At the rev-vdW-DF2 + harmonic transition-state theory level, inward diffusion of C at the Al-terminated θ-CuAl2(001) surface (1.4 C atoms/nm², from its most stable site up to 2.15 Å deep to that 2.15 to 4.3 Å deep) (remark: not checked against measurements) shows a log10 of the rate constant in s⁻¹ (200 °C) of 8.1, a log10 of the rate constant in s⁻¹ (300 °C) of 9.0 and a log10 of the rate constant in s⁻¹ (400 °C) of 9.6. According to r2SCAN+rVV10, one Ag atom adsorbed on O-covered TiN(111) (1 ML O at the positions of the next N plane) (remark: this method missed its lab check on barriers; an idealized termination) has a hopping diffusion barrier in the easiest direction of 0.079 eV. At the optB88-vdW on rev-vdW-DF2 geometries level, an ordered monolayer of the phosphonic acid C6H7O3P (R-PO(OH)2 → RPO3H* + H*, R = phenyl, H* on a surface anion) on clean (001) surface of monoclinic WO₃ (grafting density 1.84 molecules/nm², 1 per simulation cell) (remark: this kind of calculation missed its lab check; such changes were mostly too negative; protons moved, so the layer isn't quite the equation's product) shows a change in work function on coating (the step in the vacuum level, with no band bending) of -1.25 eV. At the r2SCAN-D4//ωB97X-D3(BJ) level, gaseous OsS⁺ (sextet, cation of: osmium monosulfide) (remark: a ground state's spin is unsure) shows an electronic energy of the quartet relative to the sextet of 0.23 eV. According to r2SCAN on r2SCAN+rVV10 geometries, an O atom (in OH; bonded to H, and to Si of the surface; donating an H bond to O) of reacted O3 (split into OH (with H from the slab, on Si) and HO2 (with H from the slab, on Si)) on (0001)-oriented 4H-SiC with all top-layer Si atoms capped 1:1 by H (1.02 nm⁻² coverage) (remark: other products may be lower) has a Bader charge of O (ground state) of -1.45 e, a Bader charge of O (with the core hole, counting its charge) of -1.03 e and an adsorbate's gain of Bader electrons with the core hole (which overstates the charge transfer) of 0.21. According to DFT-r2SCAN, an O atom (bonded to 2 In and 1 Zn; 1.68 Å from the defect) at interstitial H (charge +1; as a hydroxyl; nearest metals Ga at 2.5 Å, Zn at 2.5 Å, Zn at 2.9 Å, In at 3.1 Å and In at 3.4 Å) in low-density a-InGaZnO₄ (ρ = 5.24 g/cm³) (remark: not checked against measurements; a learned potential made the glass; without the cell's charged background, about 0.2 eV higher per unit of positive charge; with the core hole its sign may differ) has an initial-state O 1s binding-energy shift (relative to its element's mean in the defect-free film) of -0.47 eV and an initial-state O 1s binding-energy shift (relative to the same atom without the defect) of 0.29 eV. According to r2SCAN+rVV10, a free-standing HfO₂ slab (parent phase: non-polar orthorhombic Pbcn, orientation: (100), cation layers: 6) (indices referred to a 4.9 × 5.7 × 5.2 Å cell, in-plane lattice parameters optimized, as-cut areas used, clean surfaces) (remark: not checked against measurements; the k-mesh can miss a band edge) has an ionisation energy (mean of both faces) of 7.86 eV, an electron affinity (mean of both faces) of 3.06 eV and a computed band gap (counting any surface states) of 4.80 eV. At the transition-state theory on optB88-vdW//r2SCAN+rVV10 level, the reaction MoO2Cl2 → MoO2Cl* + Cl* at a full inhibitor layer of hexamethyldisilazane (bound by SiMe3(NHSiMe3) → SiC3H10N* + SiC3H9*; 1.3 per nm²), less one molecule per cell, on bare Mo(110) (1.54 nm² cell, gas at 10 Pa) (remark: not checked against measurements; an upper limit; with estimated vibrations) shows a log10 of the net rate per site in s⁻¹, ignoring competing reactions (250 °C) of 4.2, a log10 of the net rate per site in s⁻¹, ignoring competing reactions (400 °C) of 4.2 and a log10 of the net rate per site in s⁻¹, ignoring competing reactions (550 °C) of 4.1. At the r2SCAN-D4/SMD//B3LYP-D4 level, OH⁻-induced B–F cleavage of the [B(OH)F₂-F]⁻ anion in water (3 extra explicit H2O, [etchant] = 1 M, dissociative mechanism) (remark: this method missed its lab check; the change with temperature is unreliable; continuum solvation is poor at so high a charge) shows a log10 of the Eyring rate per bond in s⁻¹ (80 °C, 1 mol/L of etchant) of 0.0. According to DFT-PBEsol, In3 cluster adsorbed on clean MgO(100) (adsorbed without reacting with the surface) (remark: the same calculation in r2SCAN+rVV10 missed its lab check) has an energy of the heaped or upright form less the flat-lying form of 0.20 eV. At the a collision-limit estimate on ωB97M-V//PBE0-D3(BJ) level, the gas-phase reaction Cd(OMe)2 → Cd(OMe) + OMe (remark: not checked against measurements) shows a log10 of an upper bound on the high-pressure rate constant in s⁻¹ (200 °C) of -11.4, a log10 of an upper bound on the high-pressure rate constant in s⁻¹ (300 °C) of -6.2 and a log10 of an upper bound on the high-pressure rate constant in s⁻¹ (400 °C) of -2.5. At the PBEsol on HSE06 geometries level, a Si dangling bond (backed by three Si, a centre of the Pb family) (charge -1; 1.1 Å into the Si from the interface; nearest its centre are Si at 0.0 Å, Si at 2.3 Å and Si at 2.3 Å) in a stack of SiO2 on Si(001) (model 4) (remark: atoms' shifts narrowly missed their lab check; one small model of the interface) shows an initial-state Si 2p binding-energy shift caused by the defect (one atom 4.0 Å from the defect's centre) of -0.41 eV and an initial-state Si 2p binding-energy shift caused by the defect (one atom 4.1 Å from the defect's centre) of -0.43 eV. According to ωB97M-V//ωB97X-D3(BJ), the fragmentation of gaseous CF₃OCHF₂⁺ to CHF₂OCF₂⁺ and a neutral F atom (parent molecule: difluoromethyl trifluoromethyl ether) (remark: not checked against measurements; the ion is at best metastable) has a dissociation energy at 0 K of 0.60 eV. At the CCSD(T)//ωB97X-D3(BJ) level, the gas-phase dissociative electron attachment e⁻ + AsH2(OEt) → AsH2 + OEt⁻ (remark: not checked against measurements) shows a thermochemical threshold energy at 0 K of 1.22 eV. According to RPBE, interstitial carbon at the Σ3 (112)[11̄0] symmetric tilt grain boundary in NiAl with the CsCl structure (solute coverage 1.24 atoms/nm²) (remark: not checked against measurements) has a segregation energy from the same sort of site in bulk NiAl (negative if bound) (most stable site) of -1.00 eV. According to CCSD(T)//ωB97X-D3(BJ), gaseous CHClBr2 (name: dibromochloromethane) has a vertical ionization energy of 10.60 eV.